Ni$_{5}$GeS$_{2}$ [I4/mmm, tetragonal] by r2SCAN+rVV10 -> density of states within about 0.2 eV of the Fermi energy 0.594 states/eV per atom
HfNb$_{3}$CN$_{2}$ [Imm2, orthorhombic] by PBEsol -> density of states within about 0.2 eV of the Fermi energy 0.438 states/eV per atom
Y3PdIn5 [P-62m] by WC -> density of states within about 0.2 eV of the Fermi energy 0.310 states/eV per atom
Sc5AgAu4 [P4/mmm] by LAK (remark: doubtful) -> density of states within about 0.2 eV of the Fermi energy 0.656 states/eV per atom
V$_{2}$MoSi [Ama2, orthorhombic] by WC -> density of states within about 0.2 eV of the Fermi energy 0.764 states/eV per atom
CaRuCuSi$_{2}$ [I$\bar{4}$m2, tetragonal], -0.5% biaxial strain in the (001) plane by optB88-vdW -> density of states within about 0.2 eV of the Fermi energy 0.550 states/eV per atom
BaSrRhPb [R3m, rhombohedral], on the lattice of BaSrRhGe by r2SCAN-L -> density of states within about 0.2 eV of the Fermi energy 0.800 states/eV per atom, average Fermi velocity 2.533 10⁵ m/s
Hf$_{4}$C$_{3}$O [R$\bar{3}$m, rhombohedral], on the lattice of Ti4C3O by PBEsol -> density of states within about 0.2 eV of the Fermi energy 0.245 states/eV per atom
TiMoPbC [P63mc] by PBEsol -> density of states within about 0.2 eV of the Fermi energy 0.406 states/eV per atom, shear modulus (VRH average) 72.12 GPa, Hill Young's modulus E$_{H}$ 183.9 GPa, elastic stiffness coefficient c$_{11}$ 227.6 GPa, elastic stiffness coefficient c$_{12}$ 74.53 GPa, elastic stiffness coefficient c$_{13}$ 99.08 GPa
Mo4CuGeC2 [P-6m2], on the lattice of Mo4AuGeC2 by r2SCAN+SOC -> density of states within about 0.2 eV of the Fermi energy 0.577 states/eV per atom
Mg$_{3}$Y$_{2}$Co$_{2}$ [C2/m, monoclinic] by PBEsol -> density of states within about 0.2 eV of the Fermi energy 0.770 states/eV per atom
BaAgCuPb$_{2}$ [P4/nmm, tetragonal] by HSE06 -> density of states within about 0.2 eV of the Fermi energy 0.441 states/eV per atom
Mn$_{2}$Al [I4/mmm, tetragonal], +0.5% biaxial strain in the (110) plane by WC -> density of states within about 0.2 eV of the Fermi energy 0.949 states/eV per atom, average Fermi velocity 2.102 10⁵ m/s
Ta$_{2}$Ir [I4/mmm, tetragonal], +2% uniaxial strain along [001], other dimensions held by HSE06 -> density of states within about 0.2 eV of the Fermi energy 0.758 states/eV per atom, average Fermi velocity 4.771 10⁵ m/s
CoAgAl$_{2}$ [Fm$\bar{3}$m, cubic] by PBEsol -> density of states within about 0.2 eV of the Fermi energy 0.568 states/eV per atom, average Fermi velocity 5.301 10⁵ m/s, shear modulus (VRH average) 46.95 GPa, Hill Young's modulus E$_{H}$ 127.4 GPa, elastic stiffness coefficient c$_{11}$ 175.3 GPa, elastic stiffness coefficient c$_{12}$ 134.8 GPa
VSn$_{2}$S$_{6}$ [R$\bar{3}$, rhombohedral] by rVV10 -> density of states within about 0.2 eV of the Fermi energy 0.466 states/eV per atom